Computed values

Calculations on antimony substituting for germanium (Sb$_{\mathrm{Ge}}$) (site 1 of 5) in C$_2$Ge$_5$Si$_3$ (Cm) (doped with 20% antimony) with SCAN yield an electronic density of states near the Fermi level (within about 0.4 eV) of 0.174 states/eV per atom.
Calculations on the (110) surface of tetragonal SiS2 (I-42d) (9.5 Å film) with PBEsol yield a computed minimum direct energy gap of 2.405 eV.
With HSE06@PBE, we obtain for a (111)-oriented vacancy-ordered double perovskite rubidium hexabromostannate surface (18.4 Å slab) an ionization energy of 7.14 eV.
With PBEsol, we obtain for cadmium magnesium sulfide (Cd$_2$MgS$_3$) (P3m1) a volume per atom of 24.0 Å3/atom.
With r2SCAN, we obtain for a 2D slab of PbSb$_2$Te$_4$ (R$\bar{3}$m) (thickness 1 layer) (remark: doubtful: it includes the strain energy of another functional's geometry) an E$_{form}$ of -0.22 eV/atom.
Calculations on O$_8$Si$_2$SnTi (Pm) with PBEsol (remark: doubtful: it includes the strain energy of another functional's geometry) yield an E$_{form}$ of -2.43 eV/atom.
Calculations on Al$_2$CHf$_6$N (C2/m) with PBE yield an electronic density of states near the Fermi level (within about 0.4 eV) of 0.527 states/eV per atom.
Calculations on zinc-blende GeSi (F$\bar{4}$3m) with AM05 yield a volume per atom of 21.6 Å3/atom.
Calculations on arsenic substituting for germanium (As$_{\mathrm{Ge}}$) (site 5 of 7) in Ge$_7$Si$_4$Sn$_3$ (Cm) (doped with 14.3% arsenic) with PBEsol (remark: doubtful: the k-mesh, or the interpolation on it, may be too coarse) yield an a of 17.51 Å, a unit-cell edge length b of 4.191 Å, a unit cell dimension c of 9.958 Å, a doped-site bond distance d$_{avg}$, averaged over the 4 nearest neighbours of 2.520 Å and a change in cell volume per atom of 0.480 %.
Calculations on neutral tantalum on the molybdenum site (Ta$_{\mathrm{Mo}}$) in tantalum molybdenum nitride (TaMoN$_2$) (P$\bar{6}$m2) (supercell size: 36 atoms, reference: pure elements) with PET-OMAD-S (machine-learned potential) yield an E$_f$ of -1.96 eV.
Calculations on BaSrF4 (R-3m) with PBE yield a polycrystalline shear modulus in the Voigt-Reuss-Hill approximation of 25.94 GPa, an aggregate Young's modulus Y (VRH) of 67.77 GPa, an elastic stiffness c11 of 89.90 GPa, an elastic stiffness c12 of 42.37 GPa and an elastic stiffness c13 of 41.63 GPa.
Calculations on a (100) slab of lithium tetraselenophosphate (Li$_3$PSe$_4$) (I$\bar{4}$2m) (14.9 Å slab) with PET-OMAD-S+D3(BJ) (machine-learned potential) yield an E$_{surf}$ of 0.62 J m⁻².